ωB97M-V//ωB97X-D3(BJ) run on the gas-phase dissociation CClBr⁻ → CCl + Br⁻ (remark: not checked against measurements) finished: 0 K dissociation energy = 1.04 eV
LAK on r²SCAN geometries run on amorphous InGaZnO4 (cooled at 270 K/ps), Zn atom (bonded to 4 O; 3.08 Å from the defect) at an O vacancy (charge 0; the missing O was bonded to 2 In and 1 Zn; nearest metals Zn at 1.7 Å, In at 1.9 Å, In at 2.4 Å, Zn at 2.9 Å and Zn at 3.1 Å) (remark: such values missed their lab check; a learned potential made the glass) finished: ⁶⁷Zn C_Q = 27.7 MHz
ωB97M-V/SMD//B3LYP-D4 run on the aqueous cleavage of the Si-N bond of SiF3-N(SiH3)2 (a cluster model of silicon nitride) by two HF, 3 further explicit waters, etchant at 1 mol/L, its parts already together, associative path (remark: this method missed its lab check; ωB97M-V's Si-N barriers are far below those from measured etch rates) finished: activation free energy at 25 °C (largest rise from the reactants or any earlier minimum) = 39.4 kJ mol⁻¹, log10 of the Eyring rate constant per bond (s⁻¹) at 25 °C and 1 M preassociated etchant = 5.9
PBEsol run on α-cristobalite SiO2(101) with a single-silanol density of 4.9 nm⁻², band of the bend of OH bonded to Si (the 3rd highest in wavenumber of 3 such; 3 modes per cell) at the reacting site before the step Hf-O-H* + ZrCl4 → Hf-O-ZrCl3* + HCl (earlier: HfCl4 binds at O-H and loses Cl as HCl, then H2O replaces the grafted group's Cl with OH, releasing HCl (three times)), supercell cross-section 1.6 nm² (remark: not checked against measurements; less sure, as it couples to atoms that were held; rough, from few k-points) finished: integrated IR absorption intensity per cell, summed over both in-plane polarisations = 91 km/mol
CCSD(T)//ωB97X-D3(BJ) run on gas-phase electron-impact dissociative ionization InH(OH)2 + e⁻ → OH⁺ + InH(OH) + 2e⁻ (remark: not checked against measurements) finished: 0 K thermochemical limit for the reaction = 16.74 eV
ωB97M-V//r²SCAN+rVV10 run on amorphous HfO2 surface bearing 6.7 OH per square nanometre, etch step *Hf + *OH + HI(g) → *Hf-I + H2O(g) (HI turning OH into H2O), 1.19 nm^2 surface supercell (remark: not checked against measurements; one patch of a glass that a learned potential made) finished: ΔE_rxn (separated reactants → separated products) = -0.58 eV, minimum ΔE_rxn over the sites sampled (separated reactants → separated products) = -0.68 eV, reaction energy from the separated reactants to the adsorbed products, before desorption = -1.34 eV, product desorption energy = 0.77 eV
r²SCAN+rVV10 run on w-ZnO with 4.17% Ti and 4.17% compensating vacancies on the cation sublattice, 0 GPa, Zn44Ti2O48 quasirandom supercell, single configuration (remark: not checked against measurements) finished: static dielectric tensor component ε11 = ε22 at constant strain (3 ∥ c) = 8.76, low-frequency dielectric constant for E ∥ c, clamped cell = 10.26
PBEsol (partly with r²SCAN force constants) + T-matrix and Boltzmann transport run on Si, substitutional Ag atom, +1 charge state, 1 × 10²⁰ defects per cm³, excluding phonon scattering by free carriers (remark: the same calculation in r2SCAN missed its lab check on dopants that give free carriers; may not be converged in the phonon mesh; rough, as its electronic state depends on the k-points; the force constants are rough; sensitive to a small gap between the defect's levels) finished: lattice thermal conductivity at room temperature with defect scattering from the mass difference only = 68.8 W m⁻¹ K⁻¹, lattice thermal conductivity at room temperature with defect scattering from force-constant changes only = 42.9 W m⁻¹ K⁻¹
optB88-vdW//rev-vdW-DF2 run on adsorbed CH3CH2CHC on Al-terminated θ-CuAl2(001) (remark: the same calculation in rev-vdW-DF2 missed its lab check) finished: E_f (vs. CH4(g), H2(g)) = 3.20 eV
HSE06 run on Li2La2Ge3 (space group #63), relaxed using the r2SCAN functional, a the shortest axis and b the longest finished: vF (Fermi-surface average) = 5.07 ×10⁵ m/s
r2SCAN run on S impurity in the Σ27 (115)/[1-10] symmetrical tilt grain boundary of fcc Cu, one solute per 1.00 nm² of boundary area (remark: this method missed its lab check) finished: ΔE_seg for the most stable segregation site, bulk Cu substitutional reference (negative = attractive) = -0.35 eV
r²SCAN+rVV10 run on the 180° domain wall on (10-10) in wurtzite Al0.750Mg0.167Ta0.083N, the zigzag inversion boundary IDB*, one random arrangement of 216 sites finished: mean Al bond length inside a domain = 1.902 angstrom, mean Mg bond length inside a domain = 2.055 angstrom, mean Ta bond length inside a domain = 1.980 angstrom, avg. Al bond length, DW region = 1.897 angstrom, avg. Mg bond length, DW region = 2.052 angstrom, avg. Ta bond length, DW region = 1.984 angstrom
PBE0-D3(BJ) run on gas-phase reaction ReO3Me + NH3 → ReO3(NH2) + CH4 (remark: not checked against measurements; the barrier from the reactants' complex may be much higher) finished: enthalpy of activation at 298 K (one step, relative to separated reactants) = 155.5 kJ mol⁻¹, activation entropy at 298 K and 1 bar for a single step, relative to separated reactants = -141 J/(mol K)
HSE06 on r²SCAN geometries run on amorphous In-Ga-Zn oxide (In:Ga:Zn = 2:1:1), O atom (bonded to 2 In and 1 Ga at 1.83 to 2.16 Å) (the higher in coupling of 2 such), defect-free, quenched sample 5 (remark: such values missed their lab check; a learned potential made the glass) finished: ¹⁷O C_Q = 5.65 MHz
optB88-vdW//rev-vdW-DF2 run on Ti(N(CH3)2)2(HCl)(NH)Cl adsorbed on N/Ti-terminated TiN(100) (remark: the same calculation in rev-vdW-DF2 missed its lab check) finished: energy of formation from Ti(s), CH4(g), NH3(g), HCl(g) and H2(g) = -3.23 eV
DD-PBE0 run on interstitial O in amorphous Ga-Zn oxide (Ga:Zn = 1:5), at a site where it rests at charge 0 as a peroxide ion, with O bonded to Zn at 1.99 Å, Zn at 2.02 Å, and O bonded to Zn at 2.05 Å, Zn at 2.12 Å (remark: a learned potential made the glass; not checked against measurements, and a related check on crystals missed; a single hole may be bound too weakly; one site in one model) finished: (0/-1) charge transition level below the CBM = 1.65 eV, (-1/-2) charge transition level below the CBM = 1.73 eV, (0/-1) charge transition level above the VBM = 1.91 eV, (-1/-2) charge transition level above the VBM = 1.83 eV
r2SCAN run on rutile GeO2 (space group #136), C interstitial, at the global minimum of its migration energy profile (remark: not checked against measurements) finished: P_min (q = +2, EF at VBM), lowest principal value of the elastic dipole tensor Pij (P > 0 for expansion) = 13.1 eV, elastic dipole tensor, middle principal component, q = +2, EF at VBM, positive if the defect expands the lattice = 13.3 eV, P1 in the +2 charge state for EF = Ev (elastic dipole principal values ordered P1 ≥ P2 ≥ P3, positive for dilatation of the crystal) = 21.5 eV
r²SCAN+rVV10//rev-vdW-DF2 run on reaction Ru(acac)3* + H* → Ru(acac)2* + Hacac* on Ru(10-15), Hacac: acetylacetone (enol), acac: acetylacetonate (remark: the same calculation in rev-vdW-DF2 missed its lab check; a lower path, on which other bonds change too, may exist; the barrier may be far too high, as the path may not begin at the reactant's lowest pose; only an estimate, as no saddle converged) finished: activation energy relative to the separately adsorbed reactants = 1.93 eV
optB86b-vdW on r²SCAN geometries run on TaC (space group #225), Ag diffusion via vacancies, at a Ta lattice site with a paired Ta vacancy, rich limits bounded by the pure elements or by spontaneously forming vacancies, no competing compounds included (remark: the same calculation in r2SCAN missed its lab check; diffusion in real samples may be far faster) finished: Q with thermal equilibrium vacancies (Ta-rich limit) = 7.69 eV, Q with thermal equilibrium vacancies (C-rich limit) = 7.09 eV
scalar-relativistic LDA run on pair of neutral He and Bi atoms in vacuum, lowest electronic state found, relative to the separated-atom limit (remark: not checked against measurements; lacks spin-orbit coupling, which matters here) finished: potential energy of interaction with the atoms 0.6 Å apart = 174.6 eV, potential energy of interaction with the atoms 0.7 Å apart = 107.8 eV, potential energy of interaction with the atoms 0.8 Å apart = 68.31 eV, potential energy of interaction with the atoms 0.9 Å apart = 43.76 eV, potential energy of interaction with the atoms 1 Å apart = 28.23 eV, potential energy of interaction with the atoms 1.1 Å apart = 18.35 eV
PBE0-D3(BJ) run on gas-phase reaction Ir(EtCp)(chd) → Ir(EtCp) + chd, chd: 1,3-cyclohexadiene finished: shortest Ir-C distance to the leaving group in the reactant geometry = 2.104 angstrom, maximum Ir-C distance to the leaving ligand in the reactant = 2.123 angstrom, summed Wiberg-Mayer bond order to the departing ligand = 1.97, net Bader charge on the leaving group in the reactant = -0.31 e, electronic dissociation energy with fragments kept at their geometries in the reactant = 708 kJ mol⁻¹
CCSD(T)//PBE0-D3(BJ) run on gas-phase reaction ZrF4(SMe2) → ZrF4 + Me2S (remark: not checked against measurements) finished: bond dissociation enthalpy, ΔH_298 = 70.6 kJ mol⁻¹
rev-vdW-DF2//r²SCAN+rVV10 run on a-Si3N4 slab terminated by NH2 (4.3 nm⁻²) and NH (4.3 nm⁻²), reaction [CH2O3S]H* + RuO4 → [CH2O3S]ORuO2(OH)* at a full inhibitor layer of methanesulfonic acid (bound by MeSO3H + NH2* → CH3SO3* + NH3; 3.4 per nm²), simulation cell cross-section 1.16 nm² (remark: not checked against measurements; an unconfirmed saddle; its edge-sharing tetrahedra may be unusually reactive; one patch of a glass that a learned potential made; the slab has a lower form) finished: apparent activation energy relative to the separated reactants = 1.16 eV, reaction barrier from the adsorbed state = 1.59 eV
r²SCAN+rVV10//rev-vdW-DF2 run on SiH3CH3 on δ-Ni2Si(100), Ni-terminated, in the b < a < c axis setting (remark: the same calculation in rev-vdW-DF2 missed its lab check) finished: surface binding energy of the adsorbate, Eb (negative if bound) = -2.10 eV, formation energy w.r.t. CH4(g) + SiH4(g) + H2(g) = -1.84 eV